When an Al atom (in C2H6Al; bonded to 2 C, and to 2 O of the surface) of the adsorbed product of the step O-SiMe3* + AlMe3 → O-AlMe2* + SiMe4 (earlier: SiMe3(NMe2) binds at O-H and loses NMe2 as HNMe2) on α-cristobalite SiO2(101) slab with single (Q3) silanols at a coverage of 4.9 nm⁻² (at a coverage of 0.61/nm²) is calculated with r2SCAN+rVV10 (remark: the product may have lower forms), the bond length Al-C is 1.96 Å, the shortest bond length Al-O (to the surface) is 1.75 Å, the longest bond length Al-O (to the surface) is 1.99 Å and the height above the adsorbate-free surface's top heavy atom is 0.9 Å.
When an Al atom (bonded to 2 C, and to F of the surface) of intact adsorbed AlMe3 on F-terminated amorphous Al2O3 (7.2 F nm⁻²) (at a coverage of 0.90/nm²) is calculated with r2SCAN+rVV10 (remark: one small patch, and a learned potential made the glass; the surface is metastable, as it has a lower form; partly dissociated, with a bond stretched by over 18%; at best metastable, as a reacted form is lower; a bond of the surface opens), the bond length Al-C is 1.93 Å, the bond length Al-F (to the surface) is 1.81 Å and the height above the adsorbate-free surface's top heavy atom is 1.7 Å.
We ran r2SCAN+rVV10 on an Al atom (bonded to 2 C and Cl, and to 3 Mo of the surface) of intact adsorbed AlMe2Cl on pristine Mo(110) (at a coverage of 0.89/nm²) (remark: at best metastable, as a reacted form is lower) and found that its bond length Al-C is 1.98 Å, its bond length Al-Cl is 2.30 Å, its shortest bond length Al-Mo (to the surface) is 2.71 Å, its longest bond length Al-Mo (to the surface) is 2.74 Å and its height above the adsorbate-free surface's top heavy atom is 2.2 Å.